{"formula": "MnAl", "sg": "Pm-3m, No. 221", "xc": "PBEsol", "remark": "not the ground state", "enthalpy of formation [eV/atom]": -0.09, "experiment": "MnAl (phase not stated): formation enthalpy -43.4 kJ/mol, or -0.225 eV/atom"}
{"formula": "TaTiSi2", "sg": "R-3m, No. 166", "xc": "PBE", "remark": "doubtful: it includes the strain energy of another functional's geometry", "enthalpy of formation [eV/atom]": -0.26}
{"formula": "Sc2O3", "sg": "R-3", "xc": "r²SCAN+rVV10", "enthalpy of formation [eV/atom]": -3.83, "experiment": "Sc2O3 (cubic, Ia-3): formation enthalpy -1909 kJ/mol"}
{"formula": "α-Si3N4", "xc": "PBE+D4", "remark": "doubtful: it includes the strain energy of another functional's geometry", "enthalpy of formation [eV/atom]": -1.24, "experiment": "formation enthalpy -828.9 kJ/mol (α)"}
{"formula": "Nd2NiSi3", "sg": "P-6m2", "xc": "PET-OMat-S (machine-learned potential)", "enthalpy of formation [eV/atom]": -0.70}
{"formula": "Zr2Si4C5", "sg": "R-3m, No. 166", "xc": "rev-vdW-DF2", "remark": "doubtful: it includes the strain energy of another functional's geometry", "enthalpy of formation [eV/atom]": -0.21}
{"formula": "In2GaAsSb2", "sg": "C2/m", "case": "C2 order with 50% unlike pairs", "xc": "PBEsol", "enthalpy of formation [eV/atom]": 0.00}
{"formula": "Mn3SO6", "sg": "R3", "xc": "PBEsol", "remark": "doubtful", "enthalpy of formation [eV/atom]": -1.17}
{"formula": "RbP2BiSe6", "sg": "P21", "xc": "PBE", "enthalpy of formation [eV/atom]": -0.42}
{"formula": "ordered Sc0.375Al0.625N", "sg": "Pm, No. 6", "xc": "PBEsol", "enthalpy of formation [eV/atom]": -1.50}
{"formula": "delta′-NbN", "sg": "P63/mmc", "case": "started as P63/mmc", "xc": "PBE", "enthalpy of formation [eV/atom]": -1.15, "experiment": "NbN (phase not stated): formation enthalpy -246.86 kJ/mol, or -1.2793 eV/atom (298 K)"}
{"formula": "CaCdMg10", "sg": "P6/mmm", "xc": "PET-OMAD-S (machine-learned potential)", "enthalpy of formation [eV/atom]": 0.09}
{"formula": "ZnHgCd4S6", "sg": "Cm, No. 8", "xc": "WC", "remark": "doubtful: it includes the strain energy of another functional's geometry", "enthalpy of formation [eV/atom]": -0.57}
{"formula": "Si2TaGeO8", "sg": "Pmm2, No. 25", "xc": "PBE", "remark": "doubtful: it includes the strain energy of another functional's geometry", "enthalpy of formation [eV/atom]": -2.05}
{"formula": "InTlZn4Sr2", "sg": "R-3m, No. 166", "xc": "PBEsol", "enthalpy of formation [eV/atom]": -0.16}
{"formula": "AlInAsCl", "sg": "R3m, No. 160", "xc": "optB88-vdW", "enthalpy of formation [eV/atom]": -0.57}
{"formula": "LiCs2SbI6", "sg": "Fm-3m, No. 225", "xc": "PET-OMat-S (machine-learned potential)", "enthalpy of formation [eV/atom]": -1.13}
{"formula": "InTlZnO4", "sg": "R3m, No. 160", "xc": "SevenNet-l3i5+D3(BJ) (machine-learned potential)", "enthalpy of formation [eV/atom]": -1.22}
{"formula": "ordered Ga0.25Al0.75N", "sg": "P-43m, No. 215", "xc": "LDA", "enthalpy of formation [eV/atom]": -1.53}
{"formula": "RuCoGeSi", "sg": "Pmn2_1, No. 31", "xc": "MACE-MPA-0 (machine-learned potential)", "enthalpy of formation [eV/atom]": -0.38}
{"formula": "La2Li2Si2Ge", "sg": "Cmc2_1, No. 36", "xc": "PET-OMat-S (machine-learned potential)", "enthalpy of formation [eV/atom]": -0.65}
{"formula": "Nb3AsP2", "sg": "Cm", "case": "Cm order with 50% unlike pairs", "xc": "LAK", "remark": "doubtful: it includes the strain energy of another functional's geometry", "enthalpy of formation [eV/atom]": -0.91}
{"formula": "GaAl2NP2", "sg": "Imm2", "xc": "PET-OMAD-S (machine-learned potential)", "enthalpy of formation [eV/atom]": -0.58}
{"formula": "AsNbS4", "case": "2D sheet", "xc": "PBE", "enthalpy of formation [eV/atom]": -0.41}
{"formula": "MoPtSe4", "sg": "P3m1, No. 156", "xc": "PET-MAD-S 1.6 (machine-learned potential)", "remark": "doubtful: it includes the strain energy of another functional's geometry", "enthalpy of formation [eV/atom]": -0.43}
{"formula": "Ni2MnMo", "sg": "P4/mmm, No. 123", "xc": "SevenNet-0 (machine-learned potential)", "remark": "not the ground state; doubtful: it relaxed to a cell whose proportions differ from the given one's by over 8%", "enthalpy of formation [eV/atom]": -0.06}
{"formula": "anatase HfO2", "sg": "I41/amd", "xc": "r²SCAN", "enthalpy of formation [eV/atom]": -3.90, "experiment": "HfO2 (monoclinic, P21/c): formation enthalpy -1144.7 kJ/mol, or -3.9547 eV/atom (298 K)"}
{"formula": "WVO4", "sg": "Cmmm", "xc": "BLYP", "remark": "doubtful: it includes the strain energy of another functional's geometry", "enthalpy of formation [eV/atom]": -2.44}
{"formula": "ZrLi5P3", "sg": "C2/c, No. 15", "xc": "PBE", "enthalpy of formation [eV/atom]": -0.82}
{"formula": "SnGe2Sb2S6", "sg": "R3m, No. 160", "xc": "r²SCAN+rVV10", "remark": "doubtful: the reference from which the result counts may be unsound", "enthalpy of formation [eV/atom]": -0.27}
{"formula": "ordered MgS0.6Se0.4", "sg": "I-4m2, No. 119", "xc": "r²SCAN", "enthalpy of formation [eV/atom]": -1.57}
{"formula": "Mg3P2", "sg": "Pn-3m", "xc": "LDA", "enthalpy of formation [eV/atom]": -0.35, "experiment": "Mg3P2 (Ia-3): formation enthalpy -464.6 kJ/mol (298 K, relative to white phosphorus)"}